compound & space group & case & method & remark & result \\
\hline
LaNiAuGa & R3m, #160 & - & DFT-HSE06 & - & density of states within about 0.2 eV of the Fermi level 0.536 states/eV per atom; mean Fermi velocity 5.246 10⁵ m/s \\
YPd2Ge2 & I4/mmm, #139 & - & LDA (VWN) & - & density of states within about 0.2 eV of the Fermi level 0.524 states/eV per atom \\
Ti4TaAg3 & P4/mmm & - & DFT-PBEsol & - & density of states within about 0.2 eV of the Fermi level 1.181 states/eV per atom \\
TiZrTaSe6 & P3m1, #156 & - & DFT (LDA) & - & density of states within about 0.2 eV of the Fermi level 0.418 states/eV per atom \\
MoP & Cmcm, #63 & - & DFT-HSE06 & - & density of states within about 0.2 eV of the Fermi level 0.431 states/eV per atom; mean Fermi velocity 6.213 10⁵ m/s \\
NbRhPtZn & I-4m2, #119 & - & DFT-r2SCAN & - & density of states within about 0.2 eV of the Fermi level 0.375 states/eV per atom; mean Fermi velocity 3.283 10⁵ m/s; Drude plasma energy (mean over directions) 2.981 eV; Drude plasma energy (in the basal plane) 2.387 eV; Drude plasma energy (along c) 3.906 eV; resistivity times mean free path, ρλ (mean over directions) 25.13 10⁻¹⁶ Ω m² \\
SrCa2Ga3 & P4/mmm, #123 & - & MS-B86bl & doubtful & density of states within about 0.2 eV of the Fermi level 0.570 states/eV per atom \\
TiPtPd2 & P4/mmm, #123 & - & DFT-PBEsol & doubtful: the average over energy may be far from the value at the Fermi level itself, and can even change the other way & density of states within about 0.2 eV of the Fermi level 0.393 states/eV per atom; mean Fermi velocity 2.431 10⁵ m/s \\
AlHfBi & P4/nmm, #129 & on the lattice of MgHfBi & vdW-DF2 & - & density of states within about 0.2 eV of the Fermi level 0.395 states/eV per atom \\
Ta5W & P-3m1 & - & DFT (LDA) & - & density of states within about 0.2 eV of the Fermi level 1.149 states/eV per atom \\
GaAl3N3As & Pm, #6 & -0.8% uniaxial strain along [100] & DFT-PBEsol & - & density of states within about 0.2 eV of the Fermi level 0.073 states/eV per atom; energy relative to the unstrained cell 0.604 meV/atom; uniaxial stress, positive in tension -1.800 GPa \\
Nb3Ru & Immm, #71 & - & r2SCAN+SOC & - & density of states within about 0.2 eV of the Fermi level 0.584 states/eV per atom; mean Fermi velocity 5.512 10⁵ m/s \\
orthorhombic NiGe & Pnma, #62 & -0.8% biaxial strain in the (010) plane & vdW-DF2 & - & density of states within about 0.2 eV of the Fermi level 0.326 states/eV per atom \\
TiCo2Ni & P4/mmm & - & WC & - & density of states within about 0.2 eV of the Fermi level 0.853 states/eV per atom; mean Fermi velocity 2.523 10⁵ m/s; spin polarisation near the Fermi level -66.39 %; largest spin moment on one atom 0.945 μB \\
Pt2CuAl & P4mm, #99 & - & DFT-HSE06 & - & density of states within about 0.2 eV of the Fermi level 0.262 states/eV per atom; mean Fermi velocity 6.580 10⁵ m/s \\
Ta2Nb2Pt & Cm, #8 & +2.4% uniaxial strain along [010] & DFT-r2SCAN & - & density of states within about 0.2 eV of the Fermi level 0.759 states/eV per atom; energy relative to the unstrained cell 5.083 meV/atom; uniaxial stress, positive in tension 3.817 GPa \\